First-principles data

crystal & symmetry & theory & density ρ [g cm⁻³] & energy above the convex hull of competing phases [meV/atom] & energy of cohesion [eV per atom] & total DOS at the Fermi energy [per eV per atom] \\
\hline
orthorhombic GaSi$_5$ & Cmc2$_1$ & r2SCAN meta-GGA & 2.88 & 23 & 4.34 & 0.07 \\